Task: estimate the r2SCAN result for an O atom (bonded to 2 In and 1 Zn at 1.92 to 2.13 Å) in InGaZnO$_{4}$ in a low-density amorphous state at 4.75 g/cm³ (pristine, quenched model 7) (remark: such values missed their lab check; a learned potential made the glass).
Answer: electric quadrupole coupling constant C_Q of the O-17 nucleus -5.12 MHz and quadrupolar asymmetry parameter η$_{Q}$ 0.89

Q: What does HSE06 on r2SCAN geometries give for an O atom (bonded to 3 In and 1 Ga; 3.23 Å from the defect) at an O vacancy holding one H (charge +1; as H on metal; the missing O was bonded to 3 In and 1 Zn; nearest metals In at 2.0 Å, In at 2.2 Å, Zn at 2.3 Å, In at 2.4 Å and Zn at 3.2 Å) in amorphous 4:1:1 indium-gallium-zinc oxide (remark: such values missed their lab check; a learned potential made the glass)?
A: The electric quadrupole coupling constant C_Q of the O-17 nucleus is 2.14 MHz.

Q: What does r2SCAN give for an O atom (bonded to 2 Ga and 1 Zn; 3.21 Å from the defect) at an O vacancy (charge 0; the missing O was bonded to 1 In, 1 Ga and 2 Zn; nearest metals Zn at 1.6 Å, Ga at 1.8 Å, Zn at 1.8 Å, In at 2.9 Å and Zn at 3.4 Å) in amorphous 2:1:2 indium-gallium-zinc oxide (remark: such values missed their lab check; a learned potential made the glass)?
A: The electric quadrupole coupling constant C_Q of the O-17 nucleus is 5.64 MHz and the quadrupolar asymmetry parameter η$_{Q}$ is 0.35.

Task: estimate the r2SCAN result for an O atom (bonded to 3 In and 1 Zn at 1.94 to 2.26 Å) in amorphous In-Ga-Zn oxide (In:Ga:Zn = 3:1:2) (defect-free, quenched sample 7) (remark: such values missed their lab check; a learned potential made the glass).
Answer: electric quadrupole coupling constant C_Q of the O-17 nucleus -2.30 MHz and quadrupolar asymmetry parameter η$_{Q}$ 0.56

Task: estimate the LAK on r2SCAN geometries result for an O atom (bonded to 4 In at 2.16 to 2.27 Å) in amorphous In-Ga-O with In:Ga = 3:1 (pristine, quenched model 1) (remark: such values missed their lab check; a learned potential made the glass; the sign means little, as η is near 1).
Answer: electric quadrupole coupling constant C_Q of the O-17 nucleus 1.13 MHz

Task: estimate the LAK on r2SCAN geometries result for an O atom (of a hydroxyl; neighbours Zn at 2.03 Å (which has 4 O), In at 2.14 Å (6 O), In at 2.44 Å (6 O); H at 0.973 Å; 0.97 Å from the defect) at interstitial H (charge +1; as a hydroxyl; nearest metals Zn at 2.4 Å, In at 2.6 Å, In at 2.6 Å, Ga at 2.9 Å and Ga at 3.0 Å) in amorphous 1:2:1 indium-gallium-zinc oxide (remark: such values missed their lab check; a learned potential made the glass).
Answer: electric quadrupole coupling constant C_Q of the O-17 nucleus -6.49 MHz and quadrupolar asymmetry parameter η$_{Q}$ 0.67

Task: estimate the HSE06 on r2SCAN geometries result for an O atom (bonded to 3 In and 1 Ga; 2.78 Å from the defect) at an O vacancy holding two H (charge +2; as one H on metal and a hydroxyl; the missing O was bonded to 3 In and 1 Zn; nearest metals In at 2.0 Å, Zn at 2.1 Å, In at 2.3 Å, In at 2.7 Å and Ga at 3.1 Å) in amorphous In-Ga-Zn oxide (In:Ga:Zn = 4:2:3) (remark: such values missed their lab check; a learned potential made the glass).
Answer: electric quadrupole coupling constant C_Q of the O-17 nucleus 2.22 MHz

Task: estimate the HSE06 on r2SCAN geometries result for an O atom (bonded to 3 Ga; 3.11 Å from the defect) at an O vacancy (charge 0; the missing O was bonded to 3 Ga; nearest metals Ga at 1.4 Å, Ga at 1.5 Å, Ga at 2.3 Å, Ga at 3.2 Å and Ga at 3.6 Å) in glassy Ga$_{2}$O$_{3}$ (remark: such values missed their lab check; a learned potential made the glass).
Answer: electric quadrupole coupling constant C_Q of the O-17 nucleus 5.66 MHz

Task: estimate the LAK on r2SCAN geometries result for an O atom (bonded to 4 Zn; 3.04 Å from the defect) at an O vacancy holding one H (charge +1; as H on metal; the missing O was bonded to 1 In and 3 Zn; nearest metals Zn at 1.6 Å, Zn at 2.3 Å, In at 2.3 Å, Zn at 2.9 Å and Zn at 3.6 Å) in amorphous In-Zn-O with In:Zn = 1:2 (remark: such values missed their lab check; a learned potential made the glass; includes a lasting rearrangement of the glass).
Answer: electric quadrupole coupling constant C_Q of the O-17 nucleus 2.30 MHz

Q: What does LAK on r2SCAN geometries give for an O atom (bonded to 1 Ga and 2 Zn; 2.94 Å from the defect) at an O vacancy (charge 0; the missing O was bonded to 1 Ga and 2 Zn; nearest metals Zn at 1.4 Å, Ga at 1.5 Å, Zn at 2.2 Å, Ga at 3.2 Å and Ga at 3.5 Å) in amorphous Ga-Zn oxide (Ga:Zn = 1:2) (remark: such values missed their lab check; a learned potential made the glass; the sign means little, as η is near 1)?
A: The electric quadrupole coupling constant C_Q of the O-17 nucleus is -3.83 MHz.

Task: estimate the LAK on r2SCAN geometries result for an O atom (bonded to 1 In, 1 Ga and 1 Zn; 3.72 Å from the defect) at an O vacancy holding one H (charge -1; as H on metal; the missing O was bonded to 2 In and 1 Zn; nearest metals In at 1.6 Å, In at 2.1 Å, In at 2.2 Å, Zn at 2.6 Å and Zn at 3.1 Å) in amorphous In-Ga-Zn oxide (In:Ga:Zn = 3:1:1) (remark: such values missed their lab check; a learned potential made the glass; it may ionize in a larger cell; metals trap two of the electrons, and in HSE06 such forms are almost never as stable as charge +1).
Answer: electric quadrupole coupling constant C_Q of the O-17 nucleus 3.93 MHz

Task: estimate the LAK on r2SCAN geometries result for an O atom (bonded to 1 In and 3 Zn; 3.06 Å from the defect) at an O vacancy holding one H (charge -1; as H on metal; the missing O was bonded to 1 In and 3 Zn; nearest metals In at 1.4 Å, Zn at 1.8 Å, Zn at 2.1 Å, Zn at 2.7 Å and Zn at 3.3 Å) in amorphous In-Zn-O with In:Zn = 1:3 (remark: such values missed their lab check; a learned potential made the glass; it may ionize in a larger cell; metals trap two of the electrons, and in HSE06 such forms are almost never as stable as charge +1).
Answer: electric quadrupole coupling constant C_Q of the O-17 nucleus -1.41 MHz

Q: What does r2SCAN give for an O atom (bonded to 3 In and 1 Zn at 1.93 to 2.27 Å) in amorphous In-Zn-O with In:Zn = 1:1 (pristine, quenched model 3) (remark: such values missed their lab check; a learned potential made the glass)?
A: The electric quadrupole coupling constant C_Q of the O-17 nucleus is 2.11 MHz and the quadrupolar asymmetry parameter η$_{Q}$ is 0.38.

Task: estimate the HSE06 on r2SCAN geometries result for an O atom (bonded to 2 Ga and 1 Zn; 2.83 Å from the defect) at interstitial H (charge -1; as H on metal; nearest metals Ga at 1.6 Å, Zn at 1.8 Å, Ga at 3.0 Å, Ga at 3.3 Å and Zn at 3.4 Å) in amorphous 1:3:2 indium-gallium-zinc oxide (remark: such values missed their lab check; a learned potential made the glass; usually not the lowest form at this charge).
Answer: electric quadrupole coupling constant C_Q of the O-17 nucleus 6.15 MHz

Task: estimate the HSE06 on r2SCAN geometries result for an O atom (bonded to 1 Ga and 2 Zn; 2.94 Å from the defect) at interstitial H (charge +1; as a hydroxyl; nearest metals Zn at 2.4 Å, Zn at 2.4 Å, Zn at 2.5 Å, Ga at 2.6 Å and Ga at 2.7 Å) in amorphous Ga-Zn-O with Ga:Zn = 1:1 (remark: such values missed their lab check; a learned potential made the glass; includes a lasting rearrangement of the glass).
Answer: electric quadrupole coupling constant C_Q of the O-17 nucleus 5.43 MHz

Task: estimate the r2SCAN result for an O atom (bonded to 2 In and 1 Zn; to 2 In and 2 Zn without the defect; 2.43 Å from the defect) at an O vacancy holding one H (charge +1; as H on metal; the missing O was bonded to 4 In; nearest metals In at 1.9 Å, In at 2.3 Å, In at 2.3 Å, In at 2.4 Å and In at 3.8 Å) in amorphous In-Ga-Zn oxide (In:Ga:Zn = 5:1:6) (remark: such values missed their lab check; a learned potential made the glass).
Answer: electric quadrupole coupling constant C_Q of the O-17 nucleus 4.78 MHz and quadrupolar asymmetry parameter η$_{Q}$ 0.22

Task: estimate the LAK on r2SCAN geometries result for an O atom (bonded to 2 Ga and 1 Zn at 1.88 to 2.13 Å) in amorphous Ga-Zn-O with Ga:Zn = 2:1 (pristine, quenched model 1) (remark: such values missed their lab check; a learned potential made the glass).
Answer: electric quadrupole coupling constant C_Q of the O-17 nucleus -3.68 MHz

Task: estimate the LAK on r2SCAN geometries result for an O atom (bonded to 2 In and 1 Zn; 2.96 Å from the defect) at interstitial H (charge -1; as H on metal; nearest metals Zn at 1.6 Å, In at 2.1 Å, Ga at 2.7 Å, In at 2.8 Å and In at 3.3 Å) in amorphous 2:2:1 indium-gallium-zinc oxide (remark: such values missed their lab check; a learned potential made the glass; usually not the lowest form at this charge; includes a lasting rearrangement of the glass).
Answer: electric quadrupole coupling constant C_Q of the O-17 nucleus 4.52 MHz

Q: What does HSE06 on r2SCAN geometries give for an O atom (bonded to 1 In and 3 Zn; 3.86 Å from the defect) at interstitial H (charge -1; as a hydroxyl; nearest metals Ga at 2.5 Å, In at 2.5 Å, In at 2.6 Å, In at 2.7 Å and Zn at 2.8 Å) in amorphous 1:1:4 indium-gallium-zinc oxide (remark: such values missed their lab check; a learned potential made the glass; it may ionize in a larger cell; metals trap two of the electrons, and in HSE06 such forms are almost never as stable as charge +1; includes a lasting rearrangement of the glass)?
A: The electric quadrupole coupling constant C_Q of the O-17 nucleus is 2.52 MHz.

Task: estimate the r2SCAN result for an O atom (bonded to 4 In; 3.80 Å from the defect) at an O vacancy holding one H (charge +1; as H on metal; the missing O was bonded to 4 In; nearest metals In at 2.2 Å, In at 2.3 Å, In at 2.5 Å, In at 2.7 Å and Zn at 2.9 Å) in amorphous In-Zn-O with In:Zn = 5:1 (remark: such values missed their lab check; a learned potential made the glass).
Answer: electric quadrupole coupling constant C_Q of the O-17 nucleus -2.35 MHz and quadrupolar asymmetry parameter η$_{Q}$ 0.16

Task: estimate the LAK on r2SCAN geometries result for an O atom (bonded to 2 In and 2 Zn; 3.19 Å from the defect) at an O vacancy holding two H (charge 0; as two H on metals; the missing O was bonded to 3 In; nearest metals In at 2.0 Å, In at 2.3 Å, In at 2.8 Å, Zn at 3.5 Å and Zn at 3.6 Å) in amorphous In-Zn-O with In:Zn = 1:5 (remark: such values missed their lab check; a learned potential made the glass).
Answer: electric quadrupole coupling constant C_Q of the O-17 nucleus 1.59 MHz

Task: estimate the r2SCAN result for an O atom (bonded to 4 In at 2.16 to 2.29 Å) in amorphous 10:1:1 indium-gallium-zinc oxide (pristine, quenched model 3) (remark: such values missed their lab check; a learned potential made the glass).
Answer: electric quadrupole coupling constant C_Q of the O-17 nucleus -2.39 MHz and quadrupolar asymmetry parameter η$_{Q}$ 0.75

Task: estimate the r2SCAN result for an O atom (neighbours Ga at 1.85 Å (which has 4 O), Zn at 1.93 Å (4 O), Zn at 1.96 Å (4 O); 2.81 Å from the defect) at interstitial H (charge -1; as H on metal; nearest metals Ga at 1.6 Å, Ga at 2.3 Å, Zn at 2.6 Å, Zn at 3.1 Å and Zn at 3.3 Å) in amorphous In-Ga-Zn oxide (In:Ga:Zn = 1:3:6) (remark: such values missed their lab check; a learned potential made the glass; usually not the lowest form at this charge).
Answer: electric quadrupole coupling constant C_Q of the O-17 nucleus 2.85 MHz and quadrupolar asymmetry parameter η$_{Q}$ 0.20

Q: What does LAK on r2SCAN geometries give for an O atom (bonded to 1 In, 1 Ga and 1 Zn at 1.78 to 2.06 Å) in amorphous 2:1:1 indium-gallium-zinc oxide (pristine, quenched model 5) (remark: such values missed their lab check; a learned potential made the glass)?
A: The electric quadrupole coupling constant C_Q of the O-17 nucleus is 5.13 MHz.